| compound | space group | case | functional | remark | result |
|---|---|---|---|---|---|
| tetragonal (P42/nmc) Hf0.5Zr0.5O2 co-doped with Al on 12.5% and Ce on 6.25% of the cation sites, with compensating vacancies on 3.12% of the O sites | - | cell and ions relaxed to zero stress, single Hf13Zr13Al4Ce2O62 SQS cell | r²SCAN | the same calculation in r2SCAN+rVV10 missed its lab check; the tetragonal cell is distorted, and is tetragonal only on average | relative energy with respect to the ferroelectric Pca2_1 phase -54.8 meV per formula unit |
| gas-phase negative ion formation via e⁻ + Hf(O)H2 → HfH2 + O⁻ | - | - | PBE0-D3(BJ)//ωB97X-D3(BJ) | not checked against measurements | 0 K thermochemical threshold energy 6.41 eV |
| tetragonal (P42/nmc) ZrO2 with Ca on 3.12% of the cation sites and Nb on 6.25% of the cation sites | - | stress-free, one quasi-random Zr29Nb2CaO64 cell | r²SCAN+rVV10 | - | cell volume per cation 33.59 Å³ |
| amorphous ternary oxide containing indium and gallium in a mole ratio of 3 to 1 | - | O atom (bonded to 3 In and 1 Ga at 1.85 to 2.57 Å), melt-quench model no. 4, without defects | r²SCAN | such values missed their lab check; a learned potential made the glass | ¹⁷O quadrupolar coupling constant C_Q 2.47 MHz; EFG tensor asymmetry 0.74 |
| bare, unpassivated (0001) surface of the α polymorph of Al2O3 | - | surface O atom (bonded to 5 Al; 2.2 Å below the adsorbate-free surface's top heavy atom; one of 2 alike) beside intact adsorbed AlEt3, surface coverage 0.73 nm⁻² | HSE06 ΔSCF on r²SCAN+rVV10 geometries | its lab check passed, but had no case like this; at best metastable, as a reacted form is lower | O 1s core-electron binding energy (CEBE) from the adsorbate-free substrate's vacuum level on a scale anchored to one measured line 535.64 eV; XPS chemical shift of O 1s from the substrate component 0.40 eV |
| wz-AlN with a cation-site B concentration of 16.7% | - | (0001) film, +2% biaxial strain, one Al40B8N48 SQS | r²SCAN+rVV10 | not checked against measurements | static dielectric constant in the c-plane, strain-clamped 10.22; κ33 (static, fixed strain) 10.24 |
| baddeleyite-type hafnium oxide | - | complex formed by a tin-for-hafnium substitution and a magnesium-for-hafnium substitution (Sn_{Hf}–Mg_{Hf}), charge 0, atom: Sn with 6 O at 2.02 to 2.22 Å, part of the defect | r²SCAN | - | ground-state q_Bader(Sn) 2.51 e |
| an O vacancy in amorphous In-Zn oxide (In:Zn = 1:3) | - | mean over samples | DD-PBE0 + transition-state theory with r²SCAN prefactors | a learned potential made the glass; not checked against measurements | log D (base 10, D in cm²/s) for the +2 charge state at 100 °C -18.5; log D (base 10, D in cm²/s) for the +2 charge state at 200 °C -14.9; log D (base 10, D in cm²/s) for the +2 charge state at 300 °C -12.5; log D (base 10, D in cm²/s) for the +2 charge state at 400 °C -10.9 |
| bare non-crystalline InGaZnO4 | - | surface Zn atom (bonded to 3 O, and to O of the adsorbate; 1.6 Å below the adsorbate-free surface's top heavy atom) beside intact adsorbed W(CO)6, surface coverage 0.86 nm⁻² | PBEsol ΔSCF on r²SCAN+rVV10 geometries | its lab check passed, but had no case like this; one small patch, and a learned potential made the glass; its calibration, in a metal, may not carry over; a bond of the surface opens | Zn 2p3/2 core-electron binding energy (CEBE) from the adsorbate-free substrate's vacuum level on a scale anchored to one measured line 1027.31 eV |
| gas-phase dissociative ionization e⁻ + MoCp(allyl)(CO)2 → MoCp(CO)2 + allyl⁺ + 2 e⁻ | - | - | PBE0-D3(BJ)//ωB97X-D3(BJ) | not checked against measurements | 0 K thermochemical threshold energy 11.54 eV |
| the gas-phase dissociative ionization e⁻ + W(NtBu)(NMe2) → W(NMe2) + NtBu⁺ (rearranged) + 2 e⁻ | - | - | r²SCAN-D4//ωB97X-D3(BJ) | not checked against measurements; a ground state's spin is unsure | 0 K thermochemical threshold energy 11.44 eV |
| ZnO (P63mc) with Al on 2.08% of the Zn sites (8.8×10²⁰ cm⁻³) | - | periodic array of neutral dopants, at the undoped r2SCAN lattice, no spin-orbit coupling | TASK on r²SCAN geometries | the same calculation in HSE06 missed its lab check | Moss–Burstein shift from rigid-band filling of the pure host to the same electron concentration 1.097 eV; Drude effective mass of the dopant-free host with as many conduction electrons, modelled with rigid bands 0.432 mₑ; unscreened Drude plasma frequency of the pure host with equivalent rigid-band electron doping 1.68 eV |
| In2O3 in the amorphous state | - | In atom (bonded to 5 O; 2.82 Å from the defect) at interstitial H (charge -1; as H on metal; nearest metals In at 2.0 Å, In at 2.0 Å, In at 2.6 Å, In at 2.8 Å and In at 3.4 Å) | r²SCAN | not checked against measurements; a learned potential made the glass; usually not the lowest form at this charge; without the cell's charged background, about 0.2 eV higher per unit of positive charge; with the core hole its sign may differ | initial-state In 1s core-level binding energy shift relative to the In average in the defect-free film 0.10 eV; initial-state ΔBE(In 1s) vs. the same atom without the defect 0.06 eV |
| m-ZrO2 (111) slab in vacuum (P21/c, 5 cation layers) | - | both in-plane lattice parameters strained by -1.5%, bare faces | r²SCAN+rVV10 | not checked against measurements; the k-mesh can miss a band edge | bulk-referenced electron affinity (average of the two surfaces) 3.07 eV |
| zinc-blende ZnS | F-43m | sulfur divacancy (Va_{S}–Va_{S}), minimum-energy configuration at every charge state | r²SCAN | not checked against measurements | defect relaxation volume for q = 0 -31.6 Å³; (dE_f/dε_∥)_min over orientations, (001) biaxial strain, tension positive, q = 0 106 meV/%; maximum dE_f/dε over defect orientations for biaxial tensile strain in the (001) plane, charge state 0 134 meV/%; lowest slope of formation energy vs. tensile strain among defect orientations, uniaxial stress along [110], charge 0 36 meV/%; highest slope of formation energy vs. tensile strain among defect orientations, uniaxial stress along [110], charge 0 100 meV/% |
| gas-phase reaction P(iBu)3 → PH(iBu)2 + Me2C=CH2 | - | - | transition-state theory on ωB97M-V//PBE0-D3(BJ) | not checked against measurements | decadic logarithm of k∞ in s⁻¹ at a temperature of 200 °C -21.4; decadic logarithm of k∞ in s⁻¹ at a temperature of 300 °C -15.3; decadic logarithm of k∞ in s⁻¹ at a temperature of 400 °C -10.9 |
| c-[C(CHC)CH(O)CHCHCHCH]* + O* → c-[C(CHC)CH(O)CHCCHCH]* + OH* on Ru(10-11) | - | - | optB88-vdW//rev-vdW-DF2 | the same calculation in rev-vdW-DF2 missed its lab check | E_act vs. separately adsorbed reactants 1.55 eV |
| amorphous multicomponent oxide with In, Ga and Zn cations in a mole ratio of 1:1:4 | - | Ga atom (bonded to 4 O; 2.48 Å from the defect) at interstitial H (charge -1; as a hydroxyl; nearest metals Zn at 2.4 Å, Zn at 2.5 Å, Ga at 2.5 Å, Ga at 2.8 Å and In at 3.2 Å) | HSE06 on r²SCAN geometries | such values missed their lab check; a learned potential made the glass; it may ionize in a larger cell; metals trap two of the electrons, and in HSE06 such forms are almost never as stable as charge +1; includes a lasting rearrangement of the glass | gallium-71 quadrupolar coupling C_Q 19.5 MHz |
| transition state of the gas-phase oxygen transfer MoO2F2 + CO → MoOF2 + CO2 | - | triplet PES | ωB97X-D3(BJ) | - | Mo···O separation in the bond undergoing cleavage 1.95 angstrom; Mayer bond order for the Mo-O bond being cleaved 0.80; length of the developing carbon–oxygen bond 1.92 angstrom; C–O Mayer bond order (forming bond) 0.28 |
| gas-phase negative ion formation via e⁻ + ReOBr → ReBr + O⁻ | - | - | r²SCAN-D4//ωB97X-D3(BJ) | not checked against measurements; includes a large, rough spin-orbit shift; a ground state's spin is unsure | 0 K thermochemical threshold energy 5.50 eV |
| the gas-phase dissociation Zn(OH)2 → Zn(OH) + OH | - | - | r²SCAN-D4//ωB97X-D3(BJ) | not checked against measurements | bond cleavage energy at 0 K 4.09 eV |
| O at an interstitial site in amorphous In-Ga oxide (In:Ga = 2:1 at. ratio) | - | at a site where it rests at charge 0 as a peroxide ion, with O bonded to Ga at 2.14 Å, In at 2.24 Å, In at 2.44 Å, and O bonded to Ga at 2.05 Å, In at 2.23 Å, In at 2.40 Å, In at 2.63 Å | HSE | a learned potential made the glass; not checked against measurements, and a related check on crystals missed; a single hole may be bound too weakly; one site in one model | effective Hubbard correlation energy U of the defect -0.57 eV |
| the gas-phase dissociative ionization e⁻ + Ta(NtBu)(NMe2)2 → Ta(NtBu)(NMe2)⁺ + NMe2 + 2 e⁻ | - | - | B2GP-PLYP-D3(BJ)//ωB97X-D3(BJ) | not checked against measurements | 0 K thermochemical threshold energy 9.89 eV |
| 3C-SiC (space group F-43m) doped with 1.5×10²¹ cm⁻³ Te occupying 3.12% of the Si sites | - | periodic doping, neutral charge state, lattice vectors held at pristine r2SCAN values, -43m symmetry at the dopant, SOC off | LAK on r²SCAN geometries | not checked against measurements; another form is close in energy, and other methods may prefer it | doping-induced valence band edge shift (aligned at the host cores) -0.106 eV; valence-band-edge spectral weight after doping 99 %; percentage contribution of tellurium to the valence band maximum (VBM) 0.8 %; CBM shift upon doping, with host-core alignment -0.288 eV; spectral weight PKm(k) of the conduction band edge state 97 %; Te share of the CB edge 13 % |
| Cu in place of Al at the Σ = 3 (112) symmetric tilt grain boundary (tilt axis [1-10]) in L1_2 Al3Sc | - | Γ = 1/1.64 atoms/nm² | RPBE | not checked against measurements | E_seg,min (from a substitutional site in bulk Al3Sc, negative if bound) 0.02 eV |
| As dangling bond (backed by one Al, one Ga and one In) with added F near the interface of Al2O3 on As-terminated In0.5Ga0.5As(001) | - | in In0.5Ga0.5As, 0.8 Å from the lower As-terminated In0.5Ga0.5As(001)/Al2O3 interface (no. 2) | HSE | one site in one model; the defect moves or rebonds away from this site; the site was built around H, so may be tight; a lower structure may be missing; the passivant doesn't stay bonded at the defect; not checked against measurements | binding energy (positive if bound) relative to interstitial F 8.6 Å into the In0.5Ga0.5As (Fermi level at the VBM of In0.5Ga0.5As) 0.82 eV; binding energy (positive if bound) relative to interstitial F 8.6 Å into the In0.5Ga0.5As (Fermi level at mid-gap of In0.5Ga0.5As) 1.21 eV |
| Si(100)-2×1 fully covered by Br-Si-Si-Br dimers | - | one impact of a neutral 25 eV Ar atom, incident along the normal, aimed at a point 0.1 Å from the highest atom, which is Br, on a line that passes 0.10 Å from Br 2.1 Å above the top and 0.70 Å from Si at the top, slab at 0 K, depths below the host's highest atom, negative above it | r²SCAN molecular dynamics | one trajectory, not a mean | kinetic energy of the substrate at t = 48.8 fs 17.00 eV; kinetic energy of the substrate at t = 89.7 fs 11.49 eV; kinetic energy of the substrate at t = 467.7 fs 7.65 eV |
| NiAs-type lanthanum monoiodide | - | - | r²SCAN + Boltzmann transport with electron-phonon scattering | this method missed its lab check; the structure isn't fully relaxed; without dispersion, so weakly bound layers or chains may lie too far apart | a-axis phonon-limited resistivity at 295 K 26.1 μΩ cm; electron-phonon resistivity at 295 K along [001] 137 μΩ cm; phonon-limited electrical resistivity at 295 K from the direction-averaged conductivity 35.8 μΩ cm; electron mean free path λ at 295 K, from the ρλ product and the phonon-limited resistivity 8.88 nm |
| pair of neutral B and Tc atoms in vacuum | - | lowest state identified, spin-unrestricted SCF | scalar-relativistic r²SCAN | - | ⟨S**2⟩ at r = 0.4 Å 0.00; ⟨S**2⟩ at r = 0.45 Å 0.00; ⟨S**2⟩ at r = 0.5 Å 0.00; ⟨S**2⟩ at r = 0.6 Å 0.00; ⟨S**2⟩ at r = 0.7 Å 0.00; ⟨S**2⟩ at r = 0.8 Å 0.00 |
| aluminum nitride | F-43m | H interstitial at the (111) ISF, q = +1 | PBEsol on r²SCAN geometries | not checked against measurements | minimum segregation energy over sites in the planar fault, for the side of the polar fault on which the defect has the lower energy, negative if bound to the fault 0.183 eV; dopant segregation energy at the most favorable site near the fault, taken from the side of the polar fault with the lower dopant energy, negative values meaning segregation is favored 0.007 eV |
| fluorine incorporated in place of oxygen in an amorphous oxide of In, Ga and Zn in the atomic ratio 4:2:3 | - | EF at the CB minimum, chemical potentials set to half the F2 and O2 energies, oxygen site previously 1.80 Å from Ga, 1.89 Å from Zn and 2.14 Å from In | r²SCAN | a learned potential made the glass; not checked against measurements; one site in one model | E^f (q = +1) -0.86 eV |
| wurtzite ZnO with Ca on 25% of the cation sites | - | (0001) film at -3% biaxial strain, one quasi-random Zn36Ca12O48 cell | LDA | not checked against measurements | electromechanical coupling coefficient k_t² 8.0 % |